{"compound": "subsurface O_i beneath Ni/Si-terminated NiSi(010)", "system": "axes b < a < c, 1.7 O atoms/nm², most stable site 2.15 to 4.3 Å deep", "method": "rev-vdW-DF2", "remark": "this method missed its lab check on pure metals; metastable, as a structure with a displaced host atom lies lower", "O incorporation energy referenced to gaseous H2O minus H2 (negative means exothermic) [eV]": 2.13, "energy with respect to surface-adsorbed O [eV]": 3.30}
{"compound": "cluster of 3 Mg atoms on a MoSe2 monolayer", "system": "best structure from the search, no reaction with the substrate", "method": "r²SCAN+rVV10", "remark": "this method missed its lab check", "energy gain per atom on clustering of isolated adatoms (positive if clustering is favorable) [eV]": 0.36, "single-atom removal energy, referenced to an isolated adatom on the surface [eV]": 0.68, "formation energy per metal atom (reference: bulk metal) [eV]": 1.04, "binding energy per atom relative to free atoms (positive = bound) [eV]": 0.78}
{"compound": "polar o-phase (Pca21) Hf0.5Zr0.5O2 (011) film with 8 layers of metal ions and vacuum on both sides", "system": "polarization along c, alternating Hf and Zr planes, 3 O replaced by NH per 37 Å² cell on each surface", "method": "r²SCAN+rVV10", "remark": "not checked against measurements; includes the effect of the field from its faces' net charge; it may have no barrier to the lower form; only metastable", "excess stress per surface in the direction of the 5.25 Å cell edge (positive values tensile) [N/m]": 0.40, "absolute excess shear stress per surface along the 5.25 Å lattice vector [N/m]": 0.23}
{"compound": "monoclinic HfO2", "space_group": "P21/c", "system": "In on Hf's site next to S on O's site, charge 0, spin 1/2, on the O site with 3 Hf at a mean 2.08 Å, about C1 symmetry, nucleus: O with 2 Hf at 2.06 to 2.07 Å, 1 In at 2.34 Å and 1 S at 2.36 Å, 2.36 Å from the atom with the most spin", "method": "hybrid DFT (HSE06)", "remark": "this charge is never the stable one", "Fermi contact hyperfine coupling a_iso of ¹⁷O [MHz]": -65.9, "A_dip(¹⁷O) (A∥ = A_iso + 2A_dip) [MHz]": -59.6, "¹⁷O C_Q [MHz]": -5.05, "quadrupole asymmetry parameter": 0.41, "Voronoi atomic spin population ρ [electrons]": 0.360, "PAW-sphere s spin population of the atom [electrons]": 0.010}
{"compound": "HF-mediated In–P bond scission in the InP model cluster In(OH)2(H2O)-PH2 in water", "system": "1 further explicit water, etchant at 1 mol/L, an alternative to the lowest path found, a path on which the metal first binds the new group", "method": "ωB97M-V/C-PCM//B3LYP-D4", "remark": "this method missed its lab check; the metal has fewer neighbors than in many solids, so may react far more easily than its film; the metal may hold too few waters; ωB97M-V's barriers on metals are below measured ones", "overall free-energy barrier ΔG‡ (25 °C, largest climb from the reactants or any earlier minimum) [kJ mol⁻¹]": 96.4}
{"compound": "clean Co(0001)", "system": "band of the symmetric Co-O stretch of O bonded to two Co and Mo (one mode per cell) at the reacting site after the step MoO2Cl2 → MoO2Cl* + Cl*, computational cell 0.8 nm² in area", "method": "r²SCAN+rVV10", "remark": "such values missed their lab check in r2SCAN+rVV10; the product may have lower forms", "harmonic normal-mode frequency [cm-1]": 324}
{"compound": "aqueous conversion of [WF(OH)3(H2O)2] (distorted octahedral, triplet) to [WF(OH)3(H2O)] (trigonal bipyramidal, triplet)", "system": "atom balance closed with H2O(liq)", "method": "LC-ωPBE-D3(BJ)/SMD//B3LYP-D4 with no outer waters", "remark": "not checked against measurements", "ΔG°(25 °C) [kJ mol⁻¹]": -0.1}
{"compound": "4H-SiC", "space_group": "P63mc", "system": "Mg on Si's site next to S on C's site, 4H polytype, charge +1, spin 1/2, on the quasi-cubic site of C and the quasi-cubic site of Si, about C1 symmetry, nucleus: S with 3 Si at 2.16 to 2.17 Å and 1 Mg at 2.36 Å, part of the defect, 3.29 Å from the atom with the most spin", "method": "DD-PBE0 on HSE06 geometries", "remark": "the isotropic part lacks core polarization", "isotropic ³³S hyperfine constant [MHz]": -3.55, "³³S anisotropic hf interaction constant b (A_parallel = a_iso + 2b) [MHz]": 0.52}
{"compound": "CdI2-type hafnium disulfide", "system": "Ti interstitial", "method": "r²SCAN+rVV10", "closest titanium–sulfur distance, charge state +3 [Å]": 2.49, "closest titanium–sulfur distance, charge state +2 [Å]": 2.52, "closest titanium–sulfur distance, charge state +1 [Å]": 2.53}
{"compound": "(Zn, Si) co-doped layered hexagonal AlN with 16.7% Zn and 16.7% Si on the cation sites, layers held flat", "system": "on a wurtzite-phase (0001) template at -1% epitaxial strain, single quasirandom Al32Zn8Si8N48 supercell", "method": "DFT-PBEsol", "remark": "not checked against measurements", "total energy relative to the wurtzite-structure film [meV per formula unit]": 535.9}
{"compound": "pristine InAs(110)", "system": "surface In atom (bonded to 3 As, and to S of the adsorbate; 0.2 Å below the adsorbate-free surface's top heavy atom) beside the adsorbed product of the step H2S → SH* + H* (H2S dissociates at a bond to H), adsorbate coverage of 0.64 per nm²", "method": "r²SCAN ΔSCF on r²SCAN+rVV10 geometries", "remark": "its lab check passed, but had no case like this; the product may have lower forms", "binding energy offset of the indium 3d5/2 photoemission peak from the substrate's own peak [eV]": -0.06, "initial-state term of ΔE_B(In 3d5/2) relative to the substrate line [eV]": -0.33, "core-hole screening contribution to the In 3d5/2 BE shift relative to the substrate signal [eV]": 0.27}
{"compound": "C2H5 on Ru(0001) with 5.9 preadsorbed Cl atoms per nm²", "system": "slab area 1.02 × 10⁻¹⁴ cm² per cell", "method": "r²SCAN+rVV10//rev-vdW-DF2", "remark": "the same calculation in rev-vdW-DF2 missed its lab check on clean surfaces", "E_f (vs. CH4(g), H2(g)) [eV]": 1.20, "ΔΔE_ads vs. clean surface (positive = weaker binding) [eV]": 0.48}